Calculated properties

| compound | system | method | remark | result |
|---|---|---|---|---|
| bare (110) face of tungsten | reaction Hf(NO3)4 → HfN4O12* (with its ring open) at a full inhibitor layer of aniline (bound by aniline → C6H6N* + ½ H2; 2.7 per nm²), 1.48 nm² cell, gas at 10 Pa | transition-state theory on r2SCAN+rVV10 | not checked against measurements; from a constrained structure, not a true saddle; the inhibitors move aside, over an unknown barrier; with estimated vibrations | log10(k_rev/s⁻¹) at 250 °C -9.5; log10 of the reactive sticking probability at 250 °C 0.0 |
| a-Ta2O5 (4.7 OH/nm²) | reaction O-H* + Ru(cymene)(chd) → O-Ru(cymene)(chd·H)* (Ru(cymene)(chd) = (1,3-cyclohexadiene)(p-cymene)ruthenium), 1.27 nm² cell, gas at 10 Pa | transition-state theory on optB88-vdW//r2SCAN+rVV10 | r2SCAN+rVV10 missed its lab check on sticking probabilities; a lower path may exist; one patch of a glass that a learned potential made; other bonds change too; the slab has a lower form | log10(k_rev/s⁻¹) at 250 °C 8.5 |
| bare Ru(0001) | reaction RuO4 → RuO3* + O* at a full inhibitor layer of 1-octanethiol (bound by OctSH → C8H17S* + ½ H2; 5.7 per nm²), less one molecule per cell,, 1.57 nm² cell, gas at 10 Pa | transition-state theory on r2SCAN+rVV10 | not checked against measurements; from a constrained structure, not a true saddle; the reference layer relaxed to a lower form; with estimated vibrations | log10(k_rev/s⁻¹) at 250 °C 11.2; log10 of forward reaction events per site per second at 250 °C, disregarding the reverse reaction 4.3 |
| Cu2O(100) with 5.6 bridging OH per 100 Å² (model for the native oxide on copper) | reaction Ru(cymene)(chd) → C16H21Ru* + H* (by C-H scission, and then H2O leaves to the gas, taking the surface's OH with it; Ru(cymene)(chd) = (1,3-cyclohexadiene)(p-cymene)ruthenium), 1.43 nm² cell, gas at 10 Pa | transition-state theory on rev-vdW-DF2//r2SCAN+rVV10 | this method missed its lab check on sticking probabilities; a lower path may exist | log10(k_rev/s⁻¹) at 250 °C 12.2; log10 of the reactive sticking probability at 250 °C -10.3 |
| clean TiN(100) | reaction [C6H5S]* + Mo(CO)6 → [C6H5S]Mo(CO)5* + CO at a full inhibitor layer of benzenethiol (bound by PhSH → C6H5S* + ½ H2; 2.8 per nm²), less one molecule per cell,, 1.78 nm² cell, gas at 10 Pa | transition-state theory on optB88-vdW//r2SCAN+rVV10 | not checked against measurements; with estimated vibrations | log10(k_rev/s⁻¹) at 250 °C 9.3; log10 of the reactive sticking probability at 250 °C -8.4 |
| amorphous Si3N4 surface with 4.3 NH2 nm⁻² and 4.3 NH nm⁻² | reaction [C4H10O3Si]H* + MoCl5 → [C4H10O3Si]MoCl4* + HCl at a full inhibitor layer of butyltrihydroxysilane (bound by Si(nBu)(OH)3 + NH2* → SiC4H11O3* + NH3; 3.4 per nm²), 1.16 nm² cell, gas at 10 Pa | transition-state theory on rev-vdW-DF2//r2SCAN+rVV10 | not checked against measurements; from a constrained structure, not a true saddle; its edge-sharing tetrahedra may be unusually reactive; one patch of a glass that a learned potential made; the slab has a lower form; with estimated vibrations | log10(k_rev/s⁻¹) at 400 °C 10.7; log10 of the reactive sticking probability at 400 °C -9.6 |
| a-TiO2 with 4.1 OH nm⁻², bearing O-Ru(C5H5)(CO)2* from O-H* + CpRu(CO)2Et → O-Ru(C5H5)(CO)2* + C2H6 | reaction Ru(C5H5)(CO)2* + H2 → RuH(C5H5)(CO)2* + H* (with that H on an atom that held the fragment), 1.46 nm² cell, gas at 10 Pa | transition-state theory on ωB97M-V//r2SCAN+rVV10 | not checked against measurements; a product has no bond to the surface, and might desorb; one patch of a glass that a learned potential made; other bonds change too | log10(k_rev/s⁻¹) at 250 °C -3.3 |
| a-HfO2 (6.7 OH/nm²) | reaction Hf(NEtMe)4 → HfC12H32N4(H)* (in which the surface's O-H bond parts, with what it took from the surface in brackets; Hf(NEtMe)4 = tetrakis(ethylmethylamido)hafnium) at a full inhibitor layer of aniline (bound by aniline + OH* → C6H6N* + H2O; 4.2 per nm²), less one molecule per cell,, 1.19 nm² cell, gas at 10 Pa | transition-state theory on r2SCAN+rVV10 | not checked against measurements; one patch of a glass that a learned potential made; with estimated vibrations | log10(k_rev/s⁻¹) at 250 °C 9.6 |
| methylated amorphous SiO2 (a model of SiOCH), with 2.8 Si-CH3 and 1.4 OH per nm², carrying the product of O-H* + Mo(NMe2)4 → O-Mo(NMe2)3* + HNMe2 | reaction Mo(NMe2)3* + H2 → MoH(NMe2)2* + HNMe2, 1.45 nm² cell, gas at 10 Pa | transition-state theory on ωB97M-V//r2SCAN+rVV10 | not checked against measurements; a structure isn't fully relaxed; one patch of a glass that a learned potential made; the reference surface isn't in its lowest form; the reference surface relaxed to a lower form; the slab may have a lower form | log10(k_rev/s⁻¹) at 250 °C 1.7; k_B T² d ln k_des/dT for the gaseous product at 250 °C 0.79 eV; log10 of the rate coefficient for desorption of the gaseous product in s⁻¹ at 250 °C 9.7 |
| bare (111) face of copper | reaction C4H11O3Si* + H2O → Si(nBu)(OH)3 + OH* at a full inhibitor layer of butyltrihydroxysilane (bound by Si(nBu)(OH)3 → SiC4H11O3* + ½ H2; 5.4 per nm²), 1.48 nm² cell, gas at 10 Pa | transition-state theory on rev-vdW-DF2//r2SCAN+rVV10 | r2SCAN+rVV10 missed its lab check on layers' densities and losses; a higher saddle may lie on the way; a lower path may exist | log10(k_rev/s⁻¹) at 250 °C 12.9; log10 of the reactive sticking probability at 250 °C -8.2 |
| Ge(100)-2×1:H, with a single H on every dimer atom | reaction Ge-H* + MoCl5 → Ge-MoCl4* + HCl, 1.28 nm² cell, gas at 10 Pa | transition-state theory on rev-vdW-DF2//r2SCAN+rVV10 | this method missed its lab check on sticking probabilities | log10(k_rev/s⁻¹) at 250 °C 9.1; log10 of the reactive sticking probability at 250 °C -1.0 |
| bare amorphous Al2O3 | reaction Ru(tmm)(CO)3 → Ru(tmm)(CO)2* + CO (Ru(tmm)(CO)3 = tricarbonyl(trimethylenemethane)ruthenium), 1.11 nm² cell, gas at 10 Pa | transition-state theory on rev-vdW-DF2//r2SCAN+rVV10 | this method missed its lab check on sticking probabilities; one patch of a glass that a learned potential made | log10(k_rev/s⁻¹) at 250 °C 12.8; log10 of the reactive sticking probability at 250 °C -6.1 |